First-principles data

Task: estimate the HSE06+D3 result for Bi2TeSe3Cl8 (P1).
Answer: mean distance from Se to its 2 nearest neighbours 2.354 Å

Task: estimate the HSE result for Be2CdSe3 (Cc).
Answer: mean distance from Se to its 2 nearest neighbours 2.248 Å

Q: What does HSE give for Cu2B2S2TeSe (C2)?
A: The mean distance from Se to its 2 nearest neighbours is 2.087 Å and the mean distance from Te to its 2 nearest neighbours is 2.258 Å.

Q: What does r2SCAN+rVV10 give for ordered Si2Se0.75S0.25 (Cm)?
A: The mean distance from Se to its 2 nearest neighbours is 2.320 Å and the mean distance from S to its 2 nearest neighbours is 2.184 Å.